DFT results

Compound, Case, Functional, Remark, Nuclear quadrupole coupling constant C_Q of ⁷¹Ga [MHz]
a-InGaZnO4 (cooling rate 270 K/ps), "Ga atom (bonded to 4 O; to 5 O without the defect; 2.14 Å from the defect) at an O vacancy (charge 0; the missing O was bonded to 1 In and 2 Ga; nearest metals Ga at 1.7 Å, In at 2.0 Å, Ga at 2.1 Å, Ga at 3.0 Å and Zn at 3.3 Å)", HSE06 on r2SCAN geometries, such values missed their lab check; a learned potential made the glass, 38.5